DFT results

Calculations on Sc on Hf's site near the interface of monoclinic HfO2(001) on amorphous SiO2 (1.1 Å into the monoclinic HfO2 layer from interface 2, 7-fold coordinated by O) with HISS (remark: one site in one model; shallow levels aren't counted) yield a stable charge state (EF at VBM of monoclinic HfO2) of 1 e and a lowest-energy charge state with EF at the CBM of monoclinic HfO2 of -1 e. Calculations on a regular Si-Si bond with added NH near the interface of SiO2 on Si0.5Ge0.5(001) strained to Si (in the Si0.5Ge0.5, 1.6 Å away from interface 1) with r2SCAN (remark: one site in one model; this method missed its lab check) yield an equilibrium N-H bond length, charge state 0 of 1.015 angstrom, a harmonic N-H bond-stretching frequency, q = 0 of 3501 cm-1, an anharmonic ν(N-H), q = 0 of 3350 cm-1, a harmonic N-D stretch wavenumber at charge state 0 of 2558 cm-1 and an anharmonic N-deuterium stretching vibrational frequency in the 0 charge state of 2477 cm-1. With r2SCAN, we obtain for Sb on C's site in V2AlC [P63/mmc] a Sb site moment, m(Sb) of 0 Bohr magnetons, a relaxation volume of 25.2 Å3, a nearest Sb–V separation of 2.37 angstrom and a nearest Sb–C separation of 2.92 angstrom. Calculations on a Ga atom (bonded to 4 O; 3.90 Å from the defect) at an O vacancy holding one H (charge +1; as H on metal; the missing O was bonded to 3 Ga; nearest metals Ga at 1.9 Å, Ga at 2.0 Å, Ga at 2.4 Å, Ga at 2.8 Å and Ga at 3.6 Å) in am-Ga2O3 with LAK on r2SCAN geometries (remark: such values missed their lab check; a learned potential made the glass) yield a ⁷¹Ga quadrupolar coupling constant C_Q of -11.0 MHz. With r2SCAN+rVV10, we obtain for a Si atom (in SiH3; bonded to 3 H, and to N of the surface) of the adsorbed product of the step SiH3(NiPr2) → SiH3* + NiPr2* on bare AlN(10-10) surface (θ = 1.08 nm⁻²) (remark: the product may have lower forms) a min. Si-H bond distance of 1.47 angstrom, a largest bonded Si–H distance of 1.61 angstrom, a d(Si–N_surf) of 1.72 angstrom and a height along the surface normal, measured from the adsorbate-free slab's topmost heavy atom of 1.7 angstrom. Calculations on an O atom (bonded to C, and to La of the surface; one of 3 alike) of intact adsorbed Mo(CO)6 on bare hexagonal La2O3(0001) (coverage 0.83 per nm²) with PBEsol ΔSCF on r2SCAN+rVV10 geometries (remark: its lab check passed, but had no case like this; a bond of the surface opens; a little less sure, as it converged slowly) yield an EB(O 1s) (adsorbate-free surface E_vac = 0, calibrated to one experimental line) of 537.55 eV. With r2SCAN+rVV10 on rev-vdW-DF2 geometries, we obtain for an ordered monolayer of the phosphonic acid C10H6F17O3P (R-PO(OH)2 → RPO3* + H2, R = 1H,1H,2H,2H-perfluorodecyl) on clean rhodium (111) surface (remark: this kind of calculation missed its lab check) a grafting density σ with minimum energy per molecule (σ = 2.3, 2.68 or 3.22) of 3.22 molecules/nm². Calculations on a Ga atom (bonded to 5 O at 1.87 to 2.01 Å) in amorphous In-Ga-Zn oxide (In:Ga:Zn = 1:2:1) (defect-free, quenched sample 7) with r2SCAN with semicore states (remark: such values missed their lab check; a learned potential made the glass) yield a ⁷¹Ga quadrupolar coupling constant C_Q of -26.0 MHz. Calculations on an In atom (with a share of the trapped electrons; neighbours O at 2.18, 2.22, 2.24 and 2.45 Å; nearest metal Ga at 2.68 Å; 1.72 Å from the defect) at an O vacancy holding one H (charge -1; as H on metal; the missing O was bonded to 1 In and 2 Ga; nearest metals Ga at 1.6 Å, In at 1.7 Å, Ga at 2.1 Å, In at 3.5 Å and In at 3.6 Å) in amorphous indium gallium zinc oxide with an atomic ratio of In:Ga:Zn = 4:1:1 with r2SCAN (remark: such values missed their lab check, which had only other elements; a learned potential made the glass; it may ionize in a larger cell; metals trap two of the electrons, and in HSE06 such forms are almost never as stable as charge +1) yield a ¹¹⁵In quadrupolar coupling constant C_Q of -262 MHz and an EFG tensor asymmetry of 0.34. With r2SCAN, we obtain for an Al_Sc center in cubic O3Sc2 (Sc sublattice position coordinated by 6 O atoms, mean separation 2.12 Å, total spin magnetization 1 μB (charge state +1), 0 μB (charge state 0), metastable state of the 0 defect) (remark: from an extrapolated curve; such barriers missed their lab check, and real ones can be far lower) a classical hole capture barrier at charge 0 from the configuration coordinate diagram of 0.16 eV and a Marcus hole-capture barrier, q = 0 of 0.18 eV. Calculations on the (Cl_Te + Na_Cd) complex in CdTe (charge 0, atom: Cl with 1 Na at 2.69 Å and 3 Cd at 2.86 to 2.88 Å, part of the defect) with r2SCAN ΔSCF (remark: such values missed their lab check, which had only other elements) yield a Cl 2p BE shift referenced to the chlorine-on-tellurium defect with charge +1 of -0.07 eV, a Cl 2p initial-state CLS vs. Cl_Te (q = +1) of -0.28 eV and a final-state contribution to the Cl 2p core-level shift relative to Cl on the Te site in charge state +1 of 0.21 eV. Calculations on the reaction In-O + H2 → In-H + H-O of one molecule with one In-O bond in In2O3 in non-crystalline form (at one 2.24 Å bond picked as typical, with the attacked In bonded to 6 O, and the leaving O to 4 In at angles of 97°, 99° and 111° to the bond, with the molecule beside it, before it reacts) with r2SCAN+rVV10 (remark: a learned potential made the glass) yield a net Bader charge of the indium atom under attack of 1.94 e, a Bader charge q(O) of the leaving atom of -1.31 e, a Bader charge on the attacking H atom of the molecule of 0.03 e and a QTAIM charge of the transferred H atom of -0.06 e.